{"compound": "boron trisulfide", "space_group": "P3121, #152", "method": "PBEsol", "remark": "without LO-TO splitting", "highest-frequency Γ mode without LO–TO splitting [cm-1]": 964}
{"compound": "Al2Ti6O", "space_group": "P-3m1, #164", "method": "PBEsol", "remark": "without LO-TO splitting", "highest-frequency Γ mode without LO–TO splitting [cm-1]": 493}